Computed values

ωB97X-D3(BJ) predicts that the transition state for conversion of TiI4 and PH3 into Ti(PH2)I3 and HI by homogeneous vapor-phase protonolysis (S = 0 pathway) has an absolute frequency of the imaginary mode of 631 cm-1, a bond length d_I–P of the additional bond between the two reacting species of 3.13 Å, an I–P Mayer BO (additional inter-reactant bond) of 0.13 and a total Hirshfeld charge of the reactant 1 fragment of -0.02 e.

GGA-PBEsol predicts that In on Ag's site next to a vacancy of Ag in Ag (space group Fm-3m) (in the lowest form on its migration path) (remark: a rival form or path lies close; this method missed its lab check) has a relaxation volume of -1.6 Å3.

RPBE ΔSCF on r2SCAN+rVV10 geometries gives an O atom (bonded to C and Ti) of intact adsorbed Ti(OMe)4 on clean Ir(111) surface (areal coverage of 0.98 per square nanometer) (remark: its lab check passed, but had no case like this) an O 1s core-level binding energy relative to EF (calibrated against one experimental peak) of 530.87 eV.

optB88-vdW//rev-vdW-DF2 gives the reaction Si3H8* → SiH3SiH2* + SiH3* on Co/Si-terminated CoSi(100) precovered with 3.2 Me-amd per nm² (1.56 nm² cell, Me-amd: N,N'-dimethylacetamidinate) (remark: the same calculation in rev-vdW-DF2 missed its lab check on clean surfaces' barriers; the layer has a lower arrangement that the search missed; the barrier may be far too high, as the path may not begin at the reactant's lowest pose; the barrier may be too low, as DFT didn't follow the whole path; the clean surface's cell may differ in width) a coverage-induced shift of the transition-state energy from its clean-surface value, both relative to the gas phase of 4.10 eV.

r2SCAN ΔSCF on r2SCAN+rVV10 geometries predicts that an N atom (bonded to 2 C and Al; accepting an H bond from O; one of 3 alike) of intact adsorbed Al(NEt2)3 on SiO2(101) (α-cristobalite, single SiOH: 4.9 nm⁻²) (areal coverage of 0.61 per square nanometer) (remark: not checked against measurements; at best metastable, as a reacted form is lower) has a core-level N 1s binding-energy shift (relative to N bonded to 2 C and Al in gaseous Al(NEt2)3) of 0.04 eV, an initial-state part of the N 1s shift (relative to N bonded to 2 C and Al in gaseous Al(NEt2)3) of 0.65 eV and a final-state (screening) part of the N 1s shift (relative to N bonded to 2 C and Al in gaseous Al(NEt2)3) of -0.61 eV.

r2SCAN+rVV10 predicts that the reaction Ge-Ge + NH3 → Ge-NH2 + H-Ge of one molecule with one Ge-Ge bond in a-GeSe (at one 2.6 Å bond picked as typical, with the attacked Ge bonded to 3 Se and 1 Ge, and the leaving Ge to 2 Se and 1 Ge at angles of 94° and 103° to the bond, at the transition state) (remark: a learned potential made the glass; the attacked bond doesn't fully break) has a Bader atomic charge Q of the attacked germanium centre of 0.98 e, a Bader charge of the leaving germanium of 0.60 e, a Bader effective charge of the N atom originating from the molecule of -1.28 e and a Bader charge of the transferred hydrogen of 0.01 e.

PBE0-D3(BJ)//ωB97X-D3(BJ) gives the gas-phase protolysis MoO2BrF + HF → MoO2F2 + HBr (remark: the same calculation in ωB97M-V missed its lab check on transition metals' reaction enthalpies) a molar reaction enthalpy ΔrH at T = 298 K of 8.7 kJ/mol.

transition-state theory with Eckart tunneling on ωB97M-V//ωB97X-D3(BJ) gives the gas-phase ligand exchange Ni(acac)2 + Al(CH3)3 → Ni(acac)(CH3) + Al(acac)(CH3)2 (acac: acetylacetonate) (remark: not checked against measurements; a ground state's spin is unsure; overstated, as the saddle lies below the reactants) a log10 of the reaction efficiency k/k_coll at 100 °C in the high-pressure limit of -0.7, a log10 of the reaction efficiency k/k_coll at 200 °C in the high-pressure limit of -2.1, a log10 of the reaction efficiency k/k_coll at 300 °C in the high-pressure limit of -2.9 and a log10 of the reaction efficiency k/k_coll at 400 °C in the high-pressure limit of -3.5.

r²SCAN predicts that a Ga atom (bonded to 5 O; 3.47 Å from the defect) at an O vacancy holding two H (charge +2; as one H on metal and a hydroxyl; the missing O was bonded to 3 Ga; nearest metals Ga at 1.8 Å, Ga at 2.0 Å, Ga at 2.2 Å, Ga at 3.1 Å and Zn at 3.6 Å) in Ga-Zn-O in the amorphous phase (Ga:Zn at. ratio 5:1) (remark: not checked against measurements; a learned potential made the glass; without the cell's charged background, about 0.2 eV higher per unit of positive charge; with the core hole its sign may differ) has an initial-state gallium 1s core-electron binding energy minus its mean value in the film without defects of -0.11 eV and an initial-state gallium 1s core-electron binding energy minus that of the same atom without the defect of 0.02 eV.

ωB97M-V with measured sublimation enthalpies gives the reaction Rh(acac)(cod)(g) + 67/4 O2(g) → Rh(s) + 13 CO2(g) + 19/2 H2O(g) (acac: acetylacetonate, cod: 1,5-cyclooctadiene) (remark: this method missed its lab check) a reaction enthalpy ΔH at T = 298 K of -72.55 eV.

LAK on r2SCAN geometries gives AlSb (F-43m) with C on 1.56% of the Sb sites (2.7×10²⁰ cm⁻³) (periodic array of neutral dopants, at the undoped r2SCAN+rVV10 lattice, no spin-orbit coupling) (remark: not checked against measurements) an energy of the lowest split conduction-band-edge level in the doped crystal relative to the undoped edge of -0.021 eV, a spectral weight (split conduction band edge, lowest level) of 67 %, a shift of the second-lowest split CBM level upon doping of 0.084 eV and a CB-edge spectral weight in the 2nd-lowest split level of 29 %.

HSE06-D3(BJ)//r2SCAN+rVV10 gives the reaction O-H* + GaMe2(OiPr) → O-GaMe(OiPr)* + CH4 (first ligand exchange) on hydroxyl-terminated β-Ga2O3(010), 5.8 terminal OH and 5.8 bridging OH per nm² (cell cross-section 1.37 nm² parallel to the surface) (remark: not checked against measurements; a surface atom is also pulled from its site; other bonds change too) an overall reaction energy, from separated reactants to separated products of -2.40 eV and a desorption energy E_des (gaseous product) of 0.14 eV.